DFT results

Fe1 Mn2 Ni6 Pd3 in No. 38, Vac(Mn)⁰ defect (next to 7 Ni and 5 Pd), 24-atom cell, from the pure elements by DFT (PBEsol) → energy of formation 1.87 eV
As4 Ca2 Nb1 Ni3 in No. 115, Vac(Ni)⁰ defect (4-fold site), 30-atom cell, from the pure elements by r2SCAN meta-GGA → energy of formation 0.91 eV
In2GaAl3As6 in P3m1, neutral Al vacancy (site 1 of 3), 36-atom cell, from the pure elements by r2SCAN meta-GGA (remark: doubtful) → energy of formation 3.50 eV
Cu1 Ga1 Zr1 in No. 44, Vac(Zr)⁰ defect (site 2 of 2), 24-atom cell, from the pure elements by MACE-MPA-0 (machine-learned potential) → energy of formation 2.55 eV